DFT results

r2SCAN predicts that the (110) surface of Fe9Ni2Pt5 (P4/mmm) has a surface energy per unit area of 2.20 J m⁻².
r2SCAN gives CaCuZnMnSe4 (R3m) (remark: the magnetic order is undecided) a magnetization M of 0.23 μB/atom.
r2SCAN predicts that monoclinic NaSrNbVO₆ (P2₁, no. 4) has a ρ_calc of 4.92 g/cm^3, an E_hull (compound itself excluded from the hull) of 29 meV per atom and an atomization energy per atom of 5.97 eV/atom.
G₀W₀@HSE06 with spin-orbit coupling gives AgSbSe (P21/c) (start: HSE06) a classification margin from one-shot GW of 0.21 eV and an E_inv (G0W0, negative for inverted bands) of -0.25 eV.
r2SCAN predicts that the (101) surface of NbFe2C2 (P-3m1) has a surface energy per unit area of 1.92 J m⁻².
r2SCAN gives monoclinic CaFeIn₃O₄ (C2/m, no. 12) a ρ_calc of 6.46 g/cm^3, an E_hull (compound itself excluded from the hull) of 84 meV per atom, an atomization energy per atom of 4.49 eV/atom and a density of states at the Fermi level of 0.13 per eV per atom.
r²SCAN+rVV10 predicts that trigonal TiSbTe₄ (P3̄, no. 147) has a magnetization M of 0.00 μB/atom.
r²SCAN+rVV10 gives monoclinic Ge₃O₅ (P2₁/c, no. 14) a ρ_calc of 5.76 g/cm^3, an E_hull (compound itself excluded from the hull) of 36 meV per atom and an atomization energy per atom of 5.05 eV/atom.
r2SCAN predicts that Li5NbO4 (P21/m) has an average volume per atom of 8.5 Å^3/atom.
r2SCAN predicts that monoclinic Cr₃Ni₃Pd (C2/m, no. 12) has a ρ_calc of 8.44 g/cm^3, an E_hull (compound itself excluded from the hull) of 38 meV per atom, an atomization energy per atom of 4.08 eV/atom and a density of states at the Fermi level of 0.80 per eV per atom.
r2SCAN predicts that tetragonal Mn₂BiSb (P4mm, no. 99) (remark: the magnetic order is undecided) has a largest atom-resolved magnetic moment of 4.18 μ_B, a μ_0M of 0.00 T, a magnitude of the spin polarization at the Fermi level of 0.00 % and an E(lowest non-FM order) − E(FM) of 0.0 meV per magnetic atom.
r²SCAN+U predicts that triclinic BaNi₂TiO₆ (P1, no. 1) (remark: the magnetic order is undecided) has a magnetization M of 0.00 μB/atom.
r2SCAN gives tetragonal TiCoPd₂ (P4/mmm, no. 123) a ρ_calc of 9.65 g/cm^3, an E_hull (compound itself excluded from the hull) of 40 meV per atom, an atomization energy per atom of 4.87 eV/atom and a density of states at the Fermi level of 0.37 per eV per atom.
r2SCAN gives cubic Ba₃Zn₃Bi₄ (I4̄3d, no. 220) a ΔE_f of -0.68 eV/atom.
r2SCAN gives monoclinic Ir₂SiO₆ (P2₁, no. 4) (remark: the magnetic order is undecided) a magnetization M of 0.06 μB/atom.
HSE06 predicts that orthorhombic potassium stannate (Pnma, no. 62) has a calculated minimum direct band gap of 3.96 eV, a ρ_calc of 3.84 g/cm^3 and an E_hull (compound itself excluded from the hull) of -21 meV per atom. Measurements on K2SnO3 (Pnma) find a density of 3.83 g/cm³ (X-ray density, X-ray diffraction).
HSE06+D3 gives C28H2O10N28S4 (C2/m) a magnetization M of 0.00 μB/atom.
r2SCAN predicts that rhombohedral SrVO₃ (R3̄m, no. 166) has a magnetization M of 0.00 μB/atom.
r2SCAN predicts that trigonal GdAlO₂ (P3̄, no. 147) (remark: the magnetic order is undecided) has a magnetization M of 0.64 μB/atom.
r²SCAN+rVV10 predicts that orthorhombic CrSeAt (Pmmn, no. 59) has a bulk modulus B_0 of 29 GPa.
r2SCAN gives the (001) surface of Ba3Fe2O8 (C2/m) a surface energy per unit area of 0.43 J m⁻².
r2SCAN predicts that hexagonal CaPd₄Ga₃ (P6₃/mmc, no. 194) has a bulk modulus B_0 of 100 GPa.
r2SCAN gives cubic cobalt diphosphide (Pa3̄, no. 205) a ΔE_f of -0.27 eV/atom.
r2SCAN predicts that trigonal Rh₂Sn₆Ge (P3̄m1, no. 164) (nonmagnetic calculation) has a ΔE_f of -0.20 eV/atom.
r2SCAN predicts that Sm2Au9Al14 (I4/mmm) (remark: 4f moments left out) has a magnetization M of 0.00 μB/atom.
r²SCAN+rVV10 predicts that Ag4PtSe3 (P-1) has a ρ_calc of 9.04 g/cm^3, an E_hull (compound itself excluded from the hull) of 42 meV per atom and an atomization energy per atom of 3.53 eV/atom.
r²SCAN+rVV10 predicts that tetragonal SnWO₃ (P4/nmm, no. 129) (remark: the magnetic order is undecided) has a magnetization M of 0.05 μB/atom.
r2SCAN predicts that orthorhombic Ca₅In₂P₆ (Pbam, no. 55) has a calculated minimum direct band gap of 0.79 eV.
r²SCAN+U gives tetragonal TiTaO₄ (P4̄2₁m, no. 113) an average volume per atom of 11.4 Å^3/atom.
r2SCAN gives monoclinic Hf₄PtSi₅ (C2/m, no. 12) an average volume per atom of 16.4 Å^3/atom.
r2SCAN predicts that rhombohedral RbKO (R3̄m, no. 166) has a magnetization M of 0.00 μB/atom.
r2SCAN predicts that spinel ZnSc₂O₄ has a ΔE_f of -3.18 eV/atom.